Computed values

- HfTiZn2 (P4/mmm): PBEsol (remark: doubtful: the cell and its end members may not have kept one structure) formation energy referenced to the P4/mmm phases of TiZn and HfZn 25.75 meV per atom
- Hf3TiZn4 (Im-3m): LDA (remark: doubtful: it includes the strain energy of another functional's geometry) formation energy referenced to the P4/mmm phases of TiZn and HfZn 13.98 meV per atom